Simulation summary

With TASK, we obtain for rock-salt YS in Fm-3m (remark: not checked against measurements) a G/A (ballistic) across (001) of 0.706 ×10¹⁵ S/m², a G/A (ballistic) across (110) of 0.758 ×10¹⁵ S/m², a G/A (ballistic) across (111) of 0.778 ×10¹⁵ S/m² and a ballistic conductance per area, mean over all planes of 0.748 ×10¹⁵ S/m².
Calculations on an In atom (bonded to 5 O; 3.73 Å from the defect) at interstitial H (charge -1; as a hydroxyl; nearest metals Ga at 2.2 Å, Zn at 2.2 Å, Ga at 2.5 Å, Zn at 2.6 Å and In at 3.1 Å) in non-crystalline In–Ga–Zn oxide with [In]:[Ga]:[Zn] = 4:2:3 with r²SCAN (remark: such values missed their lab check, which had only other elements; a learned potential made the glass; metals trap two of the electrons, and in HSE06 such forms are almost never as stable as charge +1; includes a lasting rearrangement of the glass) yield a ¹¹⁵In quadrupole coupling C_Q (eQV_zz/h) of 334 MHz and a quadrupolar asymmetry parameter ηQ of 0.74.
With LAK on r²SCAN geometries, we obtain for an In atom (bonded to 5 O and 1 H; to 5 O without the defect; 1.90 Å from the defect) at interstitial H (charge -1; as H on metal; nearest metals Zn at 1.8 Å, In at 1.9 Å, Zn at 2.8 Å, Ga at 3.0 Å and Zn at 3.2 Å) in amorphous In-Ga-Zn oxide (In:Ga:Zn = 1:2:1) (remark: such values missed their lab check, which had only other elements; a learned potential made the glass; usually not the lowest form at this charge; includes a lasting rearrangement of the glass) a ¹¹⁵In quadrupole coupling C_Q (eQV_zz/h) of -201 MHz.
With harmonic transition-state theory on optB88-vdW//rev-vdW-DF2, we obtain for the reaction Cu(iPr-amd)* → Cu* + iPr-amd* on Al-terminated θ-CuAl2(001) precovered with 21.9 Cu per nm² (1.83 nm² cell, iPr-amd: N,N'-diisopropylacetamidinate) (remark: the same calculation in rev-vdW-DF2 missed its lab check on clean surfaces' barriers; the saddle has no imaginary mode on a rigid slab; the surface itself rearranges; counts from the reactant's rearranged layer; the layer is metastable; may be too fast, as any rise to the separated fragments isn't counted) a log10 γ at 300 °C, γ = reaction probability per gas-surface collision of 0.0.
Calculations on layered hexagonal (held flat) AlN with Zn on 33.3% of the cation sites and V on 16.7% of the cation sites (stress-free, one quasi-random Al24Zn16V8N48 cell) with r²SCAN+rVV10 yield an average effective coordination number of Al of 4.3, an average first-shell bond length of Al of 1.934 Å, an average effective coordination number of V of 4.0, an average first-shell bond length of V of 1.873 Å, an average effective coordination number of Zn of 4.2 and an average first-shell bond length of Zn of 2.033 Å.
Calculations on Mg on the Co site at the Σ11 (113)[11̄0] symmetric tilt grain boundary in fluorite CoSi₂ (Γ = 1/0.94 atoms/nm²) with r²SCAN (remark: not checked against measurements) yield an energy of the solute at its most stable segregation site minus that on a substitutional site in bulk CoSi₂ of -2.34 eV.
With PBEsol + Boltzmann transport with a constant mean free path, we obtain for NaLuPd6O8 in Pm-3 (r2SCAN structure) (remark: the same calculation in r2SCAN missed its lab check; it has a gap, or nearly one, in some functional, so may be no metal) an initial slope dρ_H/dB of the ordinary Hall resistivity at 295 K (negative if electron-like) of 0.997 ×10⁻¹⁰ m³/C.
With transition-state theory on optB88-vdW//r²SCAN+rVV10, we obtain for bis(tert-butylimido)bis(dimethylamido)molybdenum adsorbed on a full inhibitor layer of pyridine (bound by pyridine → C5H4N* + ½ H2; 4.6 per nm²) on bare Mo(110) (1.54 nm² cell) (remark: not checked against measurements; with estimated vibrations) a base-10 logarithm of the rate constant for desorption of the intact molecule in s⁻¹ at 150 °C of 9.3, a base-10 logarithm of the rate constant for desorption of the intact molecule in s⁻¹ at 250 °C of 11.3 and a base-10 logarithm of the rate constant for desorption of the intact molecule in s⁻¹ at 350 °C of 12.7.
With scalar-relativistic CCSD(T), we obtain for an isolated pair of neutral Be and Mg atoms (lowest electronic state found, relative to the separate atoms) (remark: not checked against measurements; less sure, as one determinant describes the pair poorly) an interaction energy ΔE_int at 0.8 Å of 41.26 eV, an interaction energy ΔE_int at 0.9 Å of 28.68 eV, an interaction energy ΔE_int at 1 Å of 21.03 eV, an interaction energy ΔE_int at 1.1 Å of 16.06 eV, an interaction energy ΔE_int at 1.2 Å of 12.58 eV and an interaction energy ΔE_int at 1.3 Å of 9.987 eV.
With r²SCAN+rVV10, we obtain for H₂O/Ir(111), clean surface (non-dissociative adsorption, θ = 0.98 nm⁻²) a surface preparation energy (distortion to the adsorption geometry) of 0.03 eV, an E(adsorbate in adsorbed geometry) − E(relaxed free adsorbate) of 0.01 eV, an interaction energy of the strained adsorbate and surface in the distortion/interaction analysis of -0.69 eV, a dispersion component of the adsorption energy from the nonlocal correlation functional of -0.17 eV, a ΔZPE of adsorption of 0.08 eV and a highest normal-mode wavenumber of the adsorbate in the harmonic approximation of 3745 cm⁻¹.
With B2GP-PLYP-D3(BJ)//ωB97X-D3(BJ), we obtain for the gas-phase dissociative electron attachment e⁻ + SiPhCl2 → SiCl2 + Ph⁻ (remark: not checked against measurements) a thermodynamic threshold energy at 0 K of 1.52 eV.
Calculations on a freestanding (111) membrane of 5 cation layers taken from the rhombohedral R3 polymorph of HfO₂ (indexed using lattice constants 5.1 × 5.1 × 5.1 Å, F⁻ addition at the (+) surface and O-to-F exchange at the (−) surface, 1 of each per lateral cell of 44 Å²) with r²SCAN+rVV10 (remark: not checked against measurements; it may have no barrier to the lower form; only metastable) yield a normalised mid-film polar displacement δ/δ_bulk along the bulk displacement direction of 91 %, a magnitude of the lateral cation–anion polar displacement at the film's mid-thickness of 0.092 Å and a mid-film polar displacement δz (cations relative to anions, z toward the positive face) of 0.194 Å.
Calculations on the gas-phase dissociative electron attachment e⁻ + MoO2Cl(NMe2) → MoO2Cl⁻ + NMe2 with PBE0-D3(BJ)//ωB97X-D3(BJ) (remark: not checked against measurements; a ground state's spin is unsure) yield a thermodynamic threshold energy at 0 K of 1.13 eV.
Calculations on one CO2 molecule in organosilicate glass (SiCOH) with CH3/Si = 2/3 (Si₂₇C₁₈O₄₅H₅₄ model) (lowest-energy site in one cell, centered 2.6 Å from the nearest atom of the pristine glass, shortest contact O–H 2.51 Å) with PBE0-D3(BJ) on r²SCAN+rVV10 geometries (remark: not checked against measurements; the glass is a bond-switching model) yield a solution energy E_sol (gas-phase reference, negative = bound) of -0.26 eV.
With HSE06 ΔSCF on r²SCAN+rVV10 geometries, we obtain for a surface Si atom (bonded to 3 O, and to O of the adsorbate; 1.2 Å below the adsorbate-free surface's top heavy atom) beside reacted Hf(OMe)4 (split into C3H9HfO3 (on O and Si) and CH3O (on Si)) on SiO₂ (amorphous, dried, strained and exposed Si, free OH: 1.4/nm²) (surface coverage 0.69 nm⁻²) (remark: its lab check passed, but had no case like this; one small patch, and a learned potential made the glass; the surface is metastable, as it has a lower form; other products may be lower) a binding energy Eb of the silicon 2p3/2 level with respect to the vacuum level of the surface without adsorbates (calibrated to one measured line) of 107.89 eV and a Si 2p3/2 binding energy shift relative to the substrate peak of -0.96 eV.
Calculations on a single Ir atom adsorbed on Si(111) with a monolayer of H (one atop each top-layer Si atom) with rev-vdW-DF2 (remark: the same calculation in r2SCAN+rVV10 missed its lab check on metal adatoms; it lies within the top layers, so is no ordinary adatom) yield an adatom binding energy relative to the free atom (negative = bound) of -5.697 eV.
Calculations on the gas-phase dissociation AsO2Cl⁺ → AsO2 + Cl⁺ with ωB97M-V//ωB97X-D3(BJ) (remark: not checked against measurements) yield a dissociation energy at 0 K of 4.05 eV.
Calculations on Ti-substituted Pbca ZrO₂ (antipolar orthorhombic), Ti/(all cations) = 6.25% (in-plane cell vectors of the polar phase's (111) plane scaled by -3% biaxial strain, own orientation of lowest energy, one special quasi-random Zr₃₀Ti₂O₆₄ cell) with r²SCAN+rVV10 yield a mean Bader charge on Ti atoms of 2.35 e, a mean Bader charge on Zr atoms of 2.68 e and a mean Bader charge on O atoms of -1.33 e.
Calculations on the potassium–manganese neutral-atom pair in isolation (lowest state identified, atoms colliding head-on, vs. initial relative kinetic energy) with scalar-relativistic ωB97M-V (remark: not checked against measurements) yield an internuclear separation at closest approach for E = 1000 eV of 0.4872 Å and an internuclear separation at closest approach for E = 3000 eV of 0.3261 Å.
Calculations on the reaction H2O → OH* + H* (dissociative adsorption) on bare W(110) (1.13 nm² cell) with r²SCAN+rVV10 (remark: this method missed its lab check on barriers) yield a forward reaction barrier from the adsorbed state of 0.45 eV, an ETS − E(separated reactants) of -0.41 eV and a ΔE‡_rev of 1.75 eV.
With r²SCAN-D4//PBE0-D3(BJ), we obtain for the gas-phase reaction SiH3(NEt2) → SiH3(NHEt) + C2H4 (remark: not checked against measurements) a ΔH‡_298K for a single step of 273.3 kJ/mol.
Calculations on gaseous MoF3Cl3⁺ (doublet, cation of: trichlorotrifluoromolybdenum) with ωB97X-D3(BJ) yield a smallest Cl–Mo–F bond angle of 86 °, a θ_max(Cl–Mo–F) of 153 °, a min ∠F-Mo-F of 88 ° and a maximum F–Mo–F valence angle of 172 °.
With ωB97M-V//ωB97X-D3(BJ), we obtain for the gas-phase dissociation HfCl(OMe)2⁺ → HfCl(OMe)⁺ + OCH3 (remark: not checked against measurements) a dissociation energy at 0 K of 5.37 eV.
Calculations on the point defect C_O in zircon-type HfSiO₄ (under the most favourable growth conditions for the dopant, Δμ_C = 0 eV and Δμ_O = -4.36 eV relative to the elemental phases) with r²SCAN with HSE06 band edges (remark: an unsure finite-size correction; not checked against measurements) yield a ΔEf(q = +6) with the Fermi energy at the VBM of -8.20 eV and a ΔEf(q = +4) with the Fermi energy at the VBM of -5.92 eV.
With r²SCAN+rVV10, we obtain for a free-standing (100) film of 2 cation layers cut from polar orthorhombic (Pca21) ZrO2 (polar axis c, with 2 H2O taken up on each face per 26 Å² cell) (remark: not checked against measurements) a surface stress along the 5.06 Å cell edge (tensile positive) of 0.71 N/m, a surface stress τ transverse to the 5.06 Å unit-cell edge (τ > 0 tensile) of -0.99 N/m and an absolute in-plane shear surface stress parallel to the 5.06 Å cell edge of 1.13 N/m.
With harmonic transition-state theory on rev-vdW-DF2, we obtain for the reaction Co(CO)* → Co* + CO* on Co(0001) (remark: this method missed its lab check on barriers) a base-10 logarithm of the forward reaction rate constant in s⁻¹ at 200 °C of 11.8, a base-10 logarithm of the forward reaction rate constant in s⁻¹ at 300 °C of 12.0, a base-10 logarithm of the forward reaction rate constant in s⁻¹ at 400 °C of 12.1 and a 300 °C reverse rate constant per site at unit coverages, log10(k/s⁻¹) of 10.9.
With rev-vdW-DF2, we obtain for SiClCH₂CHCH₂* dissociation to SiCH₂CHCH₂* + Cl* on the NiSi(111) surface exposing both Ni and Si a breaking Si-Cl bond distance at the TS of 2.44 Å, a ν_imag of the transition state (magnitude, slab frozen) of 105 cm⁻¹, a Bader charge on the adsorbate in the transition state (net) of -1.42 e and a ZPE correction to the forward barrier of -0.03 eV.
With HSE, we obtain for interstitial Ni in wurtzite BeO in P63mc (remark: a lower state may be missing; a further charge may be stable; this method missed its lab check) a lower limit of the stable charge states of -2 e.
With r²SCAN+rVV10, we obtain for a metal-ferroelectric-metal stack of (111)-oriented Pca2_1 ZrO₂ and Si-terminated NiSi₂(111) at zero bias (6 cation planes thick, fluorite-type NiSi2 strained to fit the film, abrupt single-domain model, polarization counted from cubic fluorite, at the interface that the polarization points away from) (remark: not checked against measurements; the electrode is strained by up to 5.6%; the film reconstructed here) an interfacial O–Si contact density (O in the film, Si in the electrode) of 6.6 per nm², a minimum d(O–Si) across the interface (film O, electrode Si) of 1.69 Å, a mean contact distance between the film's oxygen and the electrode's silicon atoms of 1.73 Å, an interfacial Zr–Si contact density (Zr in the film, Si in the electrode) of 19.7 per nm², a minimum d(Zr–Si) across the interface (film Zr, electrode Si) of 3.14 Å and a mean contact distance between the film's zirconium and the electrode's silicon atoms of 3.29 Å.
With PBEsol ΔSCF on r²SCAN geometries, we obtain for the point defect V_N in β-Si₃N₄ in P6₃/m (charge +1, on the N site with 3 Si at 1.73 Å, atom: N with 3 Si at 1.72 to 1.75 Å, 2.8 Å from the defect) (remark: such values missed their lab check) a N 1s binding energy shift with respect to the corresponding site in the pristine bulk of 0.58 eV and a N 1s BE shift referenced to the mean over N sites in the pristine host of 0.68 eV.
With r²SCAN+rVV10 on rescaled rev-vdW-DF2 geometries, we obtain for O in place of one Rh atom in the top plane of the Rh(100) surface (O relaxes off the site) (remark: the same calculation in rev-vdW-DF2 missed its lab check on pure metals) an O_Rh defect formation energy with chemical potentials from gas-phase H₂O minus H₂ for O and the elemental solid for Rh of 0.70 eV and a segregation energy relative to the equivalent site 3.7 Å below the surface (negative if this site is favored) of -3.08 eV.
With transition-state theory on optB88-vdW//r²SCAN+rVV10, we obtain for the reaction [C5H7O2]* + MoO2Cl2 → Cl* + [C5H7O2]MoO2Cl* at a full inhibitor layer of acetylacetone (enol) (bound by Hacac → C5H7O2* + ½ H2; 2.7 per nm²) on bare Cu(111) (1.48 nm² cell, gas at 10 Pa) (remark: not checked against measurements; the adsorbed precursor is ionized, so this holds only at about one per cell; the product can fall back, so it assumes a further step that takes 1 s; with estimated vibrations) a log10 of the net turnover frequency in s⁻¹ at 250 °C, neglecting competing reactions of -4.1, a log10 of the net turnover frequency in s⁻¹ at 400 °C, neglecting competing reactions of -6.1 and a log10 of the net turnover frequency in s⁻¹ at 550 °C, neglecting competing reactions of -7.3.